{"compound": "orthorhombic Mo₂RuAl₄B₂", "space_group": "Cmmm", "method": "DFT (r2SCAN)", "mass density [g/cm3]": 6.34, "energy above the convex hull of competing phases [meV/atom]": 8, "cohesive energy [eV/atom]": 5.49, "DOS(E_F) [per eV per atom]": 0.19}
{"compound": "Mg2Nb11Sb3", "space_group": "Pmm2", "method": "r2SCAN+rVV10", "mass density [g/cm3]": 8.10, "energy above the convex hull of competing phases [meV/atom]": 163, "cohesive energy [eV/atom]": 5.53, "DOS(E_F) [per eV per atom]": 0.96}
{"compound": "rhombohedral CsMgH₃", "space_group": "R-3m", "method": "DFT (r2SCAN)", "mass density [g/cm3]": 3.20, "energy above the convex hull of competing phases [meV/atom]": -1, "cohesive energy [eV/atom]": 2.21}
{"compound": "Cr3O5", "space_group": "P-1", "method": "r2SCAN+U", "mass density [g/cm3]": 4.60, "energy above the convex hull of competing phases [meV/atom]": 88}
{"compound": "orthorhombic Zn₃Ga₂Te₄", "space_group": "Pmm2", "method": "r2SCAN+rVV10", "mass density [g/cm3]": 5.54, "energy above the convex hull of competing phases [meV/atom]": 38, "cohesive energy [eV/atom]": 2.76}
{"compound": "hexagonal FeZn₃", "space_group": "P6₃/mmc", "method": "DFT (r2SCAN)", "mass density [g/cm3]": 7.93, "energy above the convex hull of competing phases [meV/atom]": 53, "cohesive energy [eV/atom]": 2.24, "DOS(E_F) [per eV per atom]": 0.34}
{"compound": "trigonal ScMo₂S₄Cl₃", "space_group": "P312", "method": "r2SCAN+rVV10", "mass density [g/cm3]": 3.57, "energy above the convex hull of competing phases [meV/atom]": 14, "cohesive energy [eV/atom]": 4.83}
{"compound": "tetragonal Ag₂CdSnSe₄", "space_group": "I-4", "method": "DFT (r2SCAN)", "mass density [g/cm3]": 5.64, "energy above the convex hull of competing phases [meV/atom]": -12, "cohesive energy [eV/atom]": 2.94, "measured": "Ag2CdSnSe4 (orthorhombic, Cmc21): density = 5.821 g/cm³ (calculated from X-ray lattice parameters)"}
{"compound": "rhombohedral CsIO₃ (caesium iodate)", "space_group": "R3m", "method": "r2SCAN+rVV10", "mass density [g/cm3]": 5.18, "energy above the convex hull of competing phases [meV/atom]": -89, "cohesive energy [eV/atom]": 3.25, "measured": "CsIO3 (cubic, Pm-3m): density = 4.85 g/cm³"}
{"compound": "tetragonal BiSbO₃", "space_group": "P4₁", "method": "DFT (r2SCAN)", "mass density [g/cm3]": 7.83, "cohesive energy [eV/atom]": 4.01}
{"compound": "MnCo2Al3", "space_group": "P4/mmm", "method": "DFT (r2SCAN)", "mass density [g/cm3]": 5.83, "cohesive energy [eV/atom]": 4.36, "DOS(E_F) [per eV per atom]": 0.298}
{"compound": "BN", "space_group": "R-3m", "method": "rev-vdW-DF2", "mass density [g/cm3]": 2.31, "energy above the convex hull of competing phases [meV/atom]": -1187, "measured": "BN (phase not stated): density = 2.25 g/cm³ (300 K)"}